Simulation summary

compound; symmetry; functional; result
TiOF2; C2221; r2SCAN+rVV10 shifted to the HSE06 gap; "RI (long-wavelength limit) 1.89; electronic dielectric constant 3.59; real part of the complex refractive index at 589 nm 1.95; optical birefringence (λ → ∞) 0.123; birefringence at 589 nm 0.142; constringence 23"
Ba3Mg2Ag7; R-3m, rhombohedral; r2SCAN; "average partial charge on barium by Bader partitioning 1.13 e; average partial charge on magnesium by Bader partitioning 1.39 e; average partial charge on silver by Bader partitioning -0.88 e"